Computed values

rSCAN run on AlB2-type HfB₂ (P6/mmm, hexagonal), C_B, 1 out of 16 (remark: doubtful: it includes the strain energy of another functional's geometry) finished: substitution energy = 2.24 eV
MEAM (force field) run on hexagonal FePd (P6₃/mmc, hexagonal), (101̄0)-oriented surface, 4.6-Å-thick slab finished: surface energy = 1.82 J/m2
GGA-PBEsol run on monoclinic ordered PtGe₀.₅Si₀.₅ (P2₁/c, monoclinic) finished: density of states within about 0.4 eV of the Fermi level = 0.265 states/eV per atom
LDA run on orthorhombic Cd₄ZnS₃Se₂ (Imm2, orthorhombic) finished: formation energy = -0.65 eV/atom
GGA-PBE run on B3 ZnO, (110)-oriented surface, 8.2-Å-thick slab finished: electron affinity = 4.69 eV [lab value: ZnO (wurtzite, P63mc): electron affinity = 4.35 eV]
GGA-PBEsol run on MgCdIn4O8 (F-43m) finished: bulk modulus = 141 GPa
rSCAN run on Cd2V2O7 (C2/m), (110) surface, 10.9 Å film finished: ionization potential = 7.58 eV
HSE06@PBE run on trigonal AlBNP (P3m1, trigonal), (112̄0)-oriented surface, 4.8-Å-thick slab finished: ionization potential = 5.96 eV